First-principles data

At the HSE level, Y on Ca's site in Ca4P6O19 in P-1 (site 2i at 0.1 0.65 0.33) shows a transition level ε(+1/-1) measured from the VBM of 4.51 eV and a transition level ε(+1/-1) measured down from the CBM of 2.92 eV.
At the r²SCAN level, GaAl3N4 in P-43m shows a volume per atom of 10.7 Å3/atom.
At the r²SCAN with HSE06 band edges level, V_Se in Li2ZnSnSe4 in Pc (at (0.87, 0.35, 0.75), Wyckoff 2a) (remark: further charges may be stable) shows a number of unpaired electrons in the +2 charge state of 0.00, a number of unpaired electrons in the +1 charge state of 1 and a number of unpaired electrons in the 0 charge state of 0.00.
According to r²SCAN, an isolated Al impurity in LaAsS in Pnma (remark: it replaces La) has an enthalpy of solution at saturation of 1.80 eV and a volume change of -6.2 Å³ per solute atom.
At the r²SCAN+U level, the (001) surface plane of Mg4VO5 in I4/m (terminated by Mg4VO5 over Mg4VO5) shows a sphere-integrated magnetic moment of the topmost vanadium atoms of 2.23 μ_B.
At the r²SCAN level, the (110) surface of half-Heusler ScPtSb in F-43m (ending in ScPtSb over ScPtSb) shows a perpendicular relaxation of the outermost scandium atoms away from the slab's central plane of -0.10 Å, a perpendicular relaxation of the outermost platinum atoms away from the slab's central plane of -0.20 Å and a perpendicular relaxation of the outermost antimony atoms away from the slab's central plane of 0.18 Å.
At the r²SCAN+rVV10 with HSE06 band edges level, V_Te in AgInTeSe in Cc (under the most favorable growth conditions for the defect) shows a defect formation energy E^f for a mid-gap Fermi level of 1.72 eV.
According to r²SCAN+rVV10, the (001) surface plane of Al2SnTe in I-42d (terminated by half a layer of Al over SnTe, from the bulk band edges) has an electron affinity of 4.02 eV.